PBEsol gives tetragonal Co4Pt5Zn(110) surface (#123) (film 3.8 angstroms in thickness) a total magnetic moment per atom of 1.02 μ_B/atom.

HSE06 predicts that the (100) surface of Li2BaSiTe4 (I-42m) (7.5 Å film) has a ⟨d_NN⟩ of 2.687 Å, a vertical distance between the film's topmost and bottommost nuclei of 7.004 Å and a smallest interatomic separation of 2.485 Å.

r²SCAN predicts that a neutral Ni-on-La antisite defect in trigonal LaZrNi2Ge2 (#164) (supercell size: 24 atoms) has an average nearest-neighbor outward relaxation at the defect site of -0.006 Å and a maximum host-atom displacement of 0.105 Å.

HISS predicts that tetragonal Ti2NiAu(110) surface (#99) (film 8.9 angstroms in thickness) has a work function of 4.42 eV.

LDA predicts that a neutral B interstitial in Co6NiSi7 (C2/m) (28-atom cell, from the pure elements) (remark: doubtful: it includes the strain energy of another functional's geometry) has a defect formation energy of 0.83 eV.

PBEsol+DMFT gives a neutral Cu vacancy in Cu6CrO8 (Fm-3m) (30-atom cell) a largest persistent d-electron local moment in the paramagnet of 2.087 μB and a largest instantaneous d-shell moment m_inst of 2.381 μB.

HISS predicts that the (10-10) surface of Rb2LiCrBr6 (P-3m1) (12.6 Å film) has a computed energy gap of 3.62 eV.

PBEsol predicts that a (100) film of iron digermanide (FeGe2) (about 9 Å thick, with silicon in place of the outermost germanium) has a total magnetic moment per atom of 0.36 μ_B/atom.